Computed values

hybrid DFT (HSE06) run on BiI2Cl (space group C2/m) finished: calculated minimum vertical gap between the valence and conduction bands = 2.98 eV, calculated band-gap energy (incl. SOC) = 1.87 eV, calculated minimum direct band gap with spin-orbit coupling = 2.06 eV
r²SCAN shifted to the HSE06 gap run on Li2Zr2CoIrSn2 (space group P-4m2) finished: long-wavelength index of refraction = 4.04, optical dielectric constant = 16.3, n at 589 nm = 5.57, optical anisotropy Δn in the long-wavelength limit = 0.019, Δn at 589 nm = 0.028, energy at which direct absorption first reaches 1 per micrometre = 1.96 eV
r²SCAN+U run on TbNi(SO4)(OH)3 (space group Pnma) (remark: 4f levels left out; 4f moments left out) finished: slope of E_g versus pressure = -26.3 meV/GPa, calculated derivative of the band gap with respect to ln V = 2.17 eV, calculated slope of the minimum direct gap vs. ln(V/V_0) = 2.12 eV, fractional change in magnetic moment per fractional change in volume = 0.01, hydrostatic bulk modulus = 82.6 GPa
r²SCAN+rVV10 run on La4SiTeSe2 (space group P2/m) (remark: metallic, and in good metals electrons carry most of the heat) finished: ratio of bulk modulus to shear modulus = 1.83, longitudinal wave velocity = 4.37 km/s, shear wave velocity = 2.45 km/s, average sound velocity = 2.73 km/s, Debye temperature (Θ_D) = 261 K, minimum phonon thermal conductivity = 0.53 W m-1 K-1
DFT (r2SCAN) run on SrCu2O3 (space group Cmmm) finished: elastic stiffness constant C11 = 292 GPa, elastic stiffness constant C12 = 145 GPa, elastic stiffness constant C13 = 31.8 GPa, elastic stiffness constant C22 = 306 GPa, elastic stiffness constant C23 = 42.3 GPa, elastic stiffness constant C33 = 111 GPa
DFT (r2SCAN) run on Rb2Li2PbO4 (space group C2/m) finished: EFG V_zz (Rb) = -5.60 ×10²¹ V/m², asymmetry parameter of the electric field gradient at Rb = 0.13, abs(C_Q) for Rb = 18.1 MHz, frequency of the uppermost Rb NQR line = 9.07 MHz, EFG V_zz (Li) = -0.145 ×10²¹ V/m², asymmetry parameter of the electric field gradient at Li = 0.45
DFT (r2SCAN) run on Sc2HfC2 (space group R-3m) finished: product of resistivity and electron mean free path along the least favourable axis = 135 ×10⁻¹⁶ Ω m²
r²SCAN+rVV10 run on Ca2LaScSe4 (space group P2/m) finished: abs(C_Q) for Sc = 1.80 MHz, frequency of the uppermost Sc NQR line = 0.361 MHz